Q: What does PBEsol on HSE06 geometries give for a Ca<sub>Ga</sub>-Mg<sub>Ga</sub> pair in wurtzite GaN (charge 0, spin 1, about C1 symmetry, nucleus: Ga with 4 N at 1.92 to 1.95 Å, 1.93 Å from the atom with the most spin) (remark: the sign means little, as η is near 1)?
A: The ⁶⁹Ga nuclear quadrupole coupling eQV_zz/h is -8.45 MHz.